- calcium titanate (Imma, No. 74): HISS calculated band gap 4.5 eV; vs measured: CaTiO3 (Pnma): band gap = 3.4 eV (ceramic, approximate)
- BaGa3Sn (I4mm, No. 107): r²SCAN calculated band gap 0.0 eV